- Na2ZnSiTe4 in #82: HSEsol calculated VBM–CBM gap 2.39 eV
- LaSi2 in P6/mmm: DFT (r2SCAN) D_calc 4.98 g cm⁻³, ΔE vs. competing phases 33 meV per atom, cohesive energy 5.09 eV/atom, density of states at the Fermi level 0.69 per eV per atom; vs measured: LaSi2 (β): density = 5.1 g/cm³ (X-ray)